Computed values

A free-standing 2D crystal of lanthanum yttrium telluride (LaYTe6) (biaxial in-plane strain ε = +1.5%) was studied in WC (remark: doubtful), where its DOS within ~0.2 eV of EF equals 0.291 states/eV per atom.